DFT results

We ran r2SCAN+rVV10 on YAgSe2 in P212121 and found that its magnetization M is 0.00 Bohr magnetons per atom.
When Cs2CaF4 in No. 139 is calculated with r2SCAN0, the magnetization M is 0.00 Bohr magnetons per atom.
When NiTeSe in No. 164 is calculated with r2SCAN meta-GGA, the magnetization M is 0.00 Bohr magnetons per atom.
We ran HSE06 hybrid DFT on AgAuSe in No. 74 and found that its magnetization M is 0.00 Bohr magnetons per atom.